Computed values

| Formula | Case | Method | Remark | Segregation energy from the film's middle (negative if favorable) [eV per Al] |
|---|---|---|---|---|
| a free-standing (001) film of 6 cation layers cut from monoclinic (P21/c) HfO2 | 2×1 cell, bare, doped with 1 Al for Hf and 1 interstitial H per 53 Å² cell, dopants in the second cation layer | one-shot HSE06 on r²SCAN+rVV10 orbitals and geometries | the same calculation in r2SCAN+rVV10 missed its lab check | -0.274 |